Simulation summary

At the rev-vdW-DF2//r²SCAN+rVV10 level, the etch step (*N)2(*NH)SiF + HF(g) + NH3(g) → (*N)(*NH)SiF2 + *NH + NH3(g) (HF breaking the Si-N back bond (to *N), with NH3 as the proton's relay) on β-Si<sub>3</sub>N<sub>4</sub>(0001) with a NH<sub>2</sub> coverage of 6.0 nm⁻² and a NH coverage of 6.0 nm⁻² (A = 1.50 nm² per surface cell) (remark: not checked against measurements; a proton is already shared or passed in the adsorbed state) shows an E<sub>ads</sub> of both molecules together before reaction (negative if bound) of -1.17 eV.

At the HSE06-D3(BJ)//r²SCAN+rVV10 with a ωB97M-V cluster correction level, the etch step (*NH)2(*O)SiF + HF(g) + NH3(g) → (*NH)2SiF2 + *OH + NH3(g) (HF breaking the Si-O back bond, with NH3 as the proton's relay; NH in place of two of the site's O neighbours) on α-cristobalite SiO2(101) with 4.9 single silanols per nm² (1.63 nm² cell) (remark: not checked against measurements; a proton is already shared or passed in the adsorbed state) shows an energy of co-adsorption of both molecules prior to reaction (exothermic negative) of -1.67 eV.